First-principles data

DFT (LDA) predicts that GaInPAs (space group Pmm2, No. 25) (remark: doubtful: the gap is so narrow that the bands may be crossed or inverted) has a calculated minimum direct band gap of 0.121 eV.
DFT-PBE predicts that Cu2Se (space group F-43m, No. 216) has a lattice parameter along the a axis of 5.818 Å, a theoretical density of 6.951 g/cm^3 and an average nearest-neighbor distance of 2.519 Å. When it is measured, a = 5.84 Å (cubic F-43m). When Cu2Se (cubic, Fm-3m) is measured, the density is 6.749 g/cm³ (303 K).
DFT (LDA) predicts that Sn2Ge2SSe3 (space group R-3m, No. 166) has an atomic volume of 23 Å3/atom.
DFT-r2SCAN gives a sheet of Bi6SSe4Te4 (remark: doubtful) an electron affinity χ of 4.8 eV.